Calculated properties

Crystal	Symmetry	Case	Functional	Volume [Å³ per atom]
BaGeAs2O8	C2/m	+1.6% biaxial strain in the (001) plane	GGA-PBEsol	14.3
Ga₃Al₅N₇Sb	P3m1	-	PET-MAD-S 1.6 (machine-learned potential)	12.7
HgGaN3O6	R3	-	r²SCAN	14.8
Sr₃TiPbO₇	I4mm	-	r²SCAN	14.3
IrPtPd4Au2	I4/mmm	-	r²SCAN	15.5
Mg₃SiO	Pm-3m	-	GGA-PBEsol	14.7
Ag₂MgCl₂Br₂	Cmmm	-	HSE	25.4
Y₃NiZn₂Al₃	P-62m	-1% uniaxial deformation along [0001]	vdW-DF3-opt1	19.0